First-principles data

Q: What does HSE06 give for the N–N complex (N_O–N_O) in monoclinic hafnium oxide (space group P2_1/c, #14) (charge +3, spin 1/2, on the O site with 3 Hf at a mean 2.08 Å and the O site with 3 Hf at a mean 2.08 Å, about C1 symmetry, nucleus: O with 4 Hf at 2.11 to 2.29 Å, 2.81 Å from the atom with the most spin)?
A: The isotropic ¹⁷O hyperfine coupling a is -3.39 MHz, the axial ¹⁷O hyperfine coupling b (A∥ = a + 2b) is -2.46 MHz, the quadrupole coupling eQVzz/h of ¹⁷O is 0.95 MHz, the field-gradient asymmetry η is 0.08, the net spin on the atom (in its Voronoi cell) is 0.016 electrons and the net p spin on the atom (in its PAW sphere) is 0.010 electrons.

Q: What does PBEsol on HSE06 geometries give for a native O interstitial in low quartz (silica) (charge -1, spin 1/2, about C1 symmetry, nucleus: O with 2 Si at 1.60 Å, 2.73 Å from the atom with the most spin)?
A: The isotropic ¹⁷O hyperfine coupling a is -7.76 MHz, the axial ¹⁷O hyperfine coupling b (A∥ = a + 2b) is -2.28 MHz, the quadrupole coupling eQVzz/h of ¹⁷O is -5.35 MHz and the net spin on the atom (in its Voronoi cell) is 0.014 electrons.

Q: What does PBEsol on HSE06 geometries give for substitutional C on the Al site in alpha-alumina (charge +3, spin 1, about C1 symmetry, nucleus: O with 3 Al at 1.88 to 2.00 Å, with the most spin, mean of 2 alike)?
A: The isotropic ¹⁷O hyperfine coupling a is -12.0 MHz, the axial ¹⁷O hyperfine coupling b (A∥ = a + 2b) is -41.9 MHz, the quadrupole coupling eQVzz/h of ¹⁷O is -7.46 MHz and the net spin on the atom (in its Voronoi cell) is 0.558 electrons.